At the r2SCAN+rVV10 level, a neutral aluminum vacancy (V_Al) in ordered Zn0.5Cd0.5Ga0.5Al1.5O4 (R3m) (28-atom cell) shows a net spin moment of the cell of 3 μB and a largest spin moment on one atom of 0.536 μB.

According to PBEsol, a neutral oxygen vacancy (V_O) (12-fold site) in lanthanum yttrium oxide (P3m1) (30-atom cell, from the pure elements) (remark: doubtful: it includes the strain energy of another functional's geometry) has a formation energy of 6.24 eV.